First-principles data

| formula | space group | functional | lattice constant a [Å] |
|---|---|---|---|
| DyEu₄Cd₂₄ | I4̄3m | PBE+U | 11.33 |